First-principles data

crystal & space group & system & method & remark & result \\
\hline
aqueous-phase Si–N bond scission by F⁻/NH4⁺ in the SiN_x model cluster Si(NH2)3-N(SiH3)2 & - & 3 additional explicit water molecules, 1 M preassociated etchant, associative pathway & r2SCAN-D4/SMD//B3LYP-D4 & this method missed its lab check; probably overstates the barrier, as another protonated group would leave first; ωB97M-V's Si-N barriers are far below those from measured etch rates & log10 of the Eyring rate constant per bond (s⁻¹) at 25 °C and 1 M preassociated etchant 1.3 \\
adsorbed SiH2I2 on the Si-terminated (111) surface of C54-phase TiSi2 at a C6H6 precoverage of 1.7 nm⁻² & - & 1.82 nm² surface supercell & rev-vdW-DF2 & an adsorbate has partly split; an adsorbed state may be short-lived; it may split as it lands & d(I_ads–Ti_surf), shortest 3.04 Å; shortest Si(adsorbate)–Si(surface) bond length 2.38 Å; r_max(I–Si), adsorbate-internal bonds 3.08 Å; r_max(Si–H), adsorbate-internal bonds 1.50 Å \\
Al3Hf & I4/mmm, No. 139 & unsupported nanowire of diameter 1.05 nm with its axis along [100], made, D0_22, 20-atom repeat unit (Al15Hf5), T = 300 K, axial transport & PBEsol on rescaled r2SCAN geometries & not checked against measurements; partly reconstructed from the ideal cut & ballistic Landauer conductance 7.06 G₀; ballistic conductance per unit cross-sectional area 0.632 ×10¹⁵ S/m²; ballistic conductance per unit area normalised by its bulk value 1.21; electrical conductivity normalized to the bulk value for the same constant relaxation time 0.823 \\
the aqueous cleavage of the Cd-Te bond of Cd(OH)(H2O)2-TeH (a cluster model of CdTe) by H3PO4 & - & 3 further explicit waters, etchant at 1 mol/L, an alternative to the lowest path found, direct path with no adduct & ωB97M-V/SMD//B3LYP-D4 & this method missed its lab check; the metal has fewer neighbors than in many solids, so may react far more easily than its film; the metal may hold too few waters; ωB97M-V's barriers on metals are below measured ones & Gibbs free energy barrier at 25 °C (largest rise from the reactants or any preceding minimum) 55.9 kJ/mol \\
bare Si(100), with buckled dimers (p(2×2)) & - & one impact of a neutral 25 eV Cl atom, incident along the normal, on a line that passes 1.79 Å from Si at the top and 0.84 Å from Si 1.4 Å below the top, slab at 0 K, depths below the host's highest atom, negative above it & r2SCAN molecular dynamics & one trajectory, not a mean & kinetic energy (KE) of the substrate atoms at a simulation time of 0.8 fs 0.00 eV; kinetic energy (KE) of the substrate atoms at a simulation time of 6.1 fs 0.00 eV; kinetic energy (KE) of the substrate atoms at a simulation time of 11.3 fs 0.02 eV; kinetic energy (KE) of the substrate atoms at a simulation time of 16.5 fs 0.06 eV; kinetic energy (KE) of the substrate atoms at a simulation time of 21.6 fs 0.10 eV; kinetic energy (KE) of the substrate atoms at a simulation time of 27.2 fs 1.03 eV \\
the reaction CH2OH* → CH2* + OH* on Si-terminated HfSi(210) (axes b < c < a) & - & - & optB88-vdW//rev-vdW-DF2 & the same calculation in rev-vdW-DF2 missed its lab check & forward activation barrier from the adsorbed reactant 0.32 eV \\
6-atom Ni cluster on the β-Si3N4(10-10) surface terminated by 4.5 NH2 and 4.5 NH per nm² & - & most stable configuration found, no reaction with the surface & PBEsol & the same calculation in r2SCAN+rVV10 missed its lab check; may include a change of the surface itself; an atom lies within the surface & energy gain per atom on clustering of isolated adatoms (positive if clustering is favorable) 0.99 eV \\
fluorinated monoclinic HfO2(001), with 7.6 bridging F per nm², then modified (added HF: 0.9 per nm²) & - & recoil ejection of F from the surface, T = 0 K, cell area A = 1.06 nm², outward recoil ⊥ surface, outermost F bound to 1 surface Hf & r2SCAN molecular dynamics & not checked against measurements; the fragment may still share charge with the slab where its flight was stopped & threshold recoil energy 8.02 eV; threshold recoil energy / frozen-atom removal energy 1.11 \\
zinc-blende BP & F-43m & Ba on B's site & r2SCAN with HSE06 band edges & this method missed its lab check & acceptor level (0/-) above E_v 1.23 eV; acceptor level (0/-) below E_c 0.73 eV \\
Sb_Si at the coincidence-site interface between C54 TiSi2(001) and TiN(111) terminated by Ti & - & interfacial area of 1.38 nm² per solute, 7:19 surface-cell matching, rotated 4.2°, strains of -3.1% and -3.6% applied to TiN, a the shortest and c the longest lattice axis & PBEsol & not checked against measurements; an idealized interface, with no sites tried inside the TiN; the host has moments that may be an artifact; the interface was relaxed in a higher electronic state & energy change on moving the solute from a substitutional site in bulk TiSi2 to the most stable segregation site -0.52 eV \\
the reaction H2O* → OH* + H* on Al/Cu-terminated θ-CuAl2(101) & - & - & r2SCAN+rVV10//rev-vdW-DF2 & the same calculation in rev-vdW-DF2 missed its lab check & forward activation barrier from the adsorbed reactant 0.52 eV; E_a,app (from the gas-phase reactant) -0.15 eV \\
ordered Hf0.5Zr0.5O2 & Pc, No. 7 & defect pair of an Y-on-Hf substitution and H in an interstitial position, polar orthorhombic phase, Hf and Zr in alternate (001) planes, charge -1, spin 1/2, about C1 symmetry, nucleus: Zr with 7 O at 2.10 to 2.30 Å and 1 H at 2.57 Å, with the most spin & DD-PBE0 on HSE06 geometries & not checked against measurements; this charge is never the stable one & ⁹¹Zr quadrupole coupling constant C_Q 31.7 MHz \\
Be at the coincidence interface of Cu(111) with bcc Ta(110) & - & one solute atom per 0.78 nm², matched at 14:10 surface cells, rotated by 10.2°, Ta strained by 3.1% and -2.7% & r²SCAN & not checked against measurements; an idealized interface, with no sites tried inside the Ta; the conductor would break within itself first & E_seg^FS (solute on the Ta fracture surface vs. substitutional in bulk Cu, negative if bound) 0.60 eV \\
antipolar o-ZrO2 (Pbca) with 6.25% In cation substitution compensated by 1.56% vacancies on the O sublattice & - & ε_xx = ε_yy = -2% referred to the polar phase's (001) plane, this phase's own lowest-energy orientation, one SQS realization, Zr30In2O63 & r2SCAN+rVV10 & - & average volume per cation 33.80 Å³; mean of the two in-plane normal stresses (positive in tension) -0.1 GPa \\
SiO2(101) (α-cristobalite, 4.9 single silanols/nm²) & - & reaction Ta-O-H* + TiCl4 → Ta-O-TiCl3* + HCl (next cycle's ligand exchange; following O-H* + TaCl5 → O-TaCl4* + HCl and then O-TaCl4* + H2O → O-TaCl3(OH)* + HCl and then O-TaCl3(OH)* + H2O → O-TaCl2(OH)2* + HCl and then O-TaCl2(OH)2* + H2O → O-TaCl(OH)3* + HCl and then O-TaCl(OH)3* + H2O → O-Ta(OH)4* + HCl; the grafted Ta is bonded to one O and one OH of the surface), 1.63 nm² surface cell & transition-state theory on rev-vdW-DF2//r2SCAN+rVV10 & r2SCAN+rVV10 missed its lab check on barriers & log10(r/s⁻¹) per free site from the gas at 1 Torr and 300 °C 4.3; log10(r/s⁻¹) per free site from the gas at 1 Torr and 400 °C 3.8; base-10 log of the elementary-step rate constant, in s⁻¹, from the adsorbed initial state at 100 °C 3.9; base-10 log of the elementary-step rate constant, in s⁻¹, from the adsorbed initial state at 200 °C 5.8; base-10 log of the elementary-step rate constant, in s⁻¹, from the adsorbed initial state at 300 °C 7.1; base-10 log of the elementary-step rate constant, in s⁻¹, from the adsorbed initial state at 400 °C 8.0 \\
gaseous AlCl3(AsH3) & - & name: (arsine)trichloroaluminium & binary-encounter-Bethe (BEB) theory on Hartree-Fock orbitals with an ωB97M-V threshold & this method missed its lab check & maximum total electron ionization cross section σ_max 16.4 Å² \\
Ru in place of one Si atom 0.4 Å below the Sc-terminated ScSi(010) surface & - & axes c < a < b & r2SCAN+rVV10 on rescaled rev-vdW-DF2 geometries & the same calculation in rev-vdW-DF2 missed its lab check on pure metals; reference state: run without spin, though it may be magnetic & segregation energy E_seg with respect to the same type of site at a depth of 5.4 Å (negative if this site is favoured) -0.19 eV \\
wurtzite AlN & P63mc, No. 186 & vanadium-on-Al substitution, charge -1, spin 3/2, about C1 symmetry, nucleus: V with 4 N at 2.06 to 2.11 Å, part of the defect and with the most spin & HSE06 & not checked against measurements; the sign means little, as η is near 1 & C_Q(⁵¹V) 5.40 MHz; asymmetry parameter of the electric-field-gradient (EFG) tensor 0.95 \\
non-crystalline MgAl2O4 & - & one He atom, at one cell's bottleneck, in a ring of 4 Al and 4 O atoms, centred 1.67 Å from the nearest atom of the undisturbed glass, closest contact He to Al 2.00 Å & PBE0-D3(BJ) on r2SCAN+rVV10 geometries & not checked against measurements; a learned potential made the glass; bonds of the glass change & gas permeation barrier, taken as the maximum insertion energy along the easiest path through the glass with respect to the free gas 1.61 eV; activation energy for diffusion, from the most stable site to the top of the easiest path through the glass 1.39 eV \\
added rhodium atom in amorphous SiOₓ at x = 1.75 & - & averaged over the lowest-energy site in each cell & HSE06 on r2SCAN geometries & not checked against measurements; the glass is a bond-switching model; charge or spin leaves the guest in some cells; an electronic state is unsure; inside a band & triple donor level (3+/2+) above E_v -0.62 eV \\
amorphous phase of In-Ga-Zn-O with 1:3:2 cation stoichiometry & - & In atom (with a share of the trapped electrons; neighbours O at 2.15, 2.26, 2.30, 2.37 and 2.62 Å; nearest metal In at 2.90 Å; 2.84 Å from the defect) at interstitial H (charge -1; as a hydroxyl; nearest metals Zn at 2.6 Å, Zn at 2.7 Å, Ga at 2.7 Å, In at 2.8 Å and Ga at 2.9 Å) & LAK on r2SCAN geometries & such values missed their lab check, which had only other elements; a learned potential made the glass; metals trap two of the electrons, and in HSE06 such forms are almost never as stable as charge +1 & quadrupole coupling constant C_Q of ¹¹⁵In -320 MHz; EFG tensor asymmetry 0.65 \\
gas-phase ligand exchange between TaH3(CH3O)2 and AlH3 to form TaH4(CH3O) and AlH2(CH3O) & - & - & transition-state theory with Eckart tunneling on r2SCAN-D4//ωB97X-D3(BJ) & not checked against measurements; in ωB97M-V at 300 °C it's limited by the products' separation, so only an upper bound; overstated, as the saddle lies below the reactants; the pair may be trapped as a complex & decadic logarithm of the reaction rate constant in cm³ per molecule per second at 100 °C in the high-pressure limit -18.1; decadic logarithm of the reaction rate constant in cm³ per molecule per second at 200 °C in the high-pressure limit -15.8; decadic logarithm of the reaction rate constant in cm³ per molecule per second at 300 °C in the high-pressure limit -14.3; decadic logarithm of the reaction rate constant in cm³ per molecule per second at 400 °C in the high-pressure limit -13.3 \\
Sn–N bond cleavage in SnF3-NHSn(OH)3 (a cluster model of an oxidized tin nitride surface) by H3PO4 in aqueous solution & - & pathway with the entering group first bound to the metal, at 1 M etchant with 3 more explicit waters & ωB97M-V/C-PCM//B3LYP-D4 & this method missed its lab check; includes the metal's uptake of water; the metal may hold too few waters; forms with a further bridge, which can be much lower, were left out & G_rel of the reactant complex (RC) at 25 °C, with the infinitely separated reactants set to zero -173.9 kJ/mol; ΔG‡(TS1) vs. separated reactants (Sn–O formation, 25 °C) -142.8 kJ/mol; G_rel of the intermediate after coordination of a new non-water ligand to the metal and before bond cleavage (25 °C, reference: separated reactants) -198.0 kJ/mol; relative free energy of TS2 at 25 °C (Sn-N cleavage, separated reactants taken as zero) -117.2 kJ/mol; Gibbs free energy change from the separated reactants to the product complex at 25 °C -219.1 kJ/mol \\
H2 on the Al-precovered (16.4 atoms nm⁻²), Al/Sc-terminated Al3Sc(111) surface & - & 1.16 nm² surface supercell & r2SCAN+rVV10//rev-vdW-DF2 & the same calculation in rev-vdW-DF2 missed its lab check on clean surfaces & E_ad (negative = bound) -0.04 eV \\
ScF3(100) at its fivefold site & - & top Sc atom (originally bonded to 5 F) carrying 1 en (en = ethylenediamine), surface unit cell of 1.62 nm² & r2SCAN+rVV10 & includes a rearrangement of the surface & Bader charge of the Sc atom 2.24 e; overall QTAIM (Bader) charge of the ligands 0.19 e; outward relaxation of the Sc atom 0.30 Å; shortest bond length between the Sc atom and the surface 2.06 Å; number of remaining Sc–surface bonds 5 \\
O vacancy holding one H in amorphous In-Ti oxide (In:Ti = 5:1) & - & total charge +1, r(H–In)₁ = 1.95 Å, r(H–In)₂ = 2.05 Å, r(H···O) = 2.52 Å to the nearest O & r²SCAN & a learned potential made the glass; this method's wavenumbers just missed their lab check & highest harmonic vibrational frequency of H 1262 1/cm; Bader charge of H -0.47 e \\
a-In-Zn-O (cation ratio In:Zn = 1:3) & - & O atom (bonded to 1 In and 3 Zn; 3.88 Å from the defect) at interstitial H (charge +1; as a hydroxyl; nearest metals Zn at 2.3 Å, In at 2.5 Å, In at 2.5 Å, In at 2.7 Å and In at 2.8 Å) & HSE06 on r2SCAN geometries & such values missed their lab check; a learned potential made the glass; the sign means little, as η is near 1 & NQCC C_Q for ¹⁷O -2.42 MHz \\
reaction Ti(N(CH3)2)2Cl2* → Ti(N(CH3)2)2Cl* + Cl* on Si/Ti-terminated Ti5Si3(0001) & - & - & rev-vdW-DF2 & this method missed its lab check; the program warned about an electronic state; the barrier may be far too high, as the path may not begin at the reactant's lowest pose; it probably has a faster way to split & forward activation barrier from the adsorbed reactant 0.47 eV; E_a,app (from the gas-phase reactant) -2.93 eV \\
layered hexagonal (held flat) AlN with Be on 12.5% of the cation sites and Hf on 12.5% of the cation sites & - & stress-free, one quasi-random Al36Be6Hf6N48 cell & r2SCAN+rVV10 & - & average volume per cation 20.20 Å³; c/a 1.292 \\
oxygen vacancy with incorporated nitrogen near the interface between amorphous Al2O3 and the amorphous InGaZnO4 beneath it & - & at a depth of 2.4 Å in amorphous InGaZnO4 from interface 1 & r²SCAN & one site in one model; a nearby site is lower; a lower state of another sort isn't counted; a lower structure may be missing; includes a wider rearrangement of the stack; not checked against measurements & passivation reaction energy referenced to N2 molecules, with the Fermi level at mid-gap of amorphous InGaZnO4 (negative = exothermic) -0.09 eV; passivation reaction energy with NH3 as source and 3/2 H2 as by-product, E_F at mid-gap of amorphous InGaZnO4 (negative if exothermic) 0.90 eV \\
bare MgO(100) & - & ligand transfer O* + MoF6 → O-MoF5* + F*, which hands F to a top Mg atom (originally bonded to 5 O), 1.41 nm² cell & RPBE//r2SCAN+rVV10 & not checked against measurements & reactant adsorption energy before reaction (negative means binding) -0.73 eV \\
wurtzite GaN & - & defect pair of a Li-on-Ga substitution and a Mg-on-Ga substitution, overall spin moment 1 μB when the defect charge is -2, 0 μB when it is -3 & DD-r2SCAN & the pair isn't bound at some charges & triple acceptor level (2-/3-) above E_v 2.27 eV; triple acceptor level (2-/3-) below E_c 1.43 eV \\